Calculated properties

When the aqueous cleavage of the Si-H bond of Si(OSiH3)(SiH3)(OH)-H (a cluster model of silicon with oxygen) by HF (microsolvated by 3 extra waters, 1 mol/L etchant, associative route) is calculated with r²SCAN-D4/SMD//B3LYP-D4 (remark: this method missed its lab check), the free energy of activation ΔG_act (25 °C, max. rise from reactants or any prior minimum) is 49.6 kJ/mol and the log10 k (Eyring, per bond, k in s⁻¹, 25 °C, 1 M etchant) is 4.1.